First-principles data

Within AM05, the Cd(Pb)^0 defect (site 1 of 3) in CdPb6Te7 (I4/mmm) (pure-element reservoirs, 28-atom supercell) (remark: doubtful: it includes the strain energy of another functional's geometry) is found to have an energy of formation of 0.31 eV. Within r2SCAN meta-GGA, a neutral In-on-Al antisite (site 2 of 2) in Sc4InAl2N7 (Cm) (42-atom cell, from the pure elements) is found to have an energy of formation of 3.02 eV.